r²SCAN predicts that wurtzite GaN with Li on 2.08% of the cation sites and Si on 4.17% of the cation sites (stress-free, one quasi-random Ga45Si2LiN48 cell) (remark: the same calculation in r2SCAN+rVV10 missed its lab check) has an ε∞ (E ⊥ c) of 5.31 and an ion-clamped dielectric constant parallel to c of 5.47. r2SCAN+rVV10 predicts that Al0.67Sc0.33N (wurtzite), Y content 16.7% of cation sites ((0001) film, equibiaxial strain +1%, one SQS realization, cell contents Al24Sc16Y8N48) (remark: this method missed its lab check) has an ε∞ (E ⊥ c) of 5.43 and an ion-clamped dielectric constant parallel to c of 5.65.